{"formula": "ScMg2BiO6", "sg": "R3", "xc": "r2SCAN meta-GGA", "low-frequency dielectric constant": 14}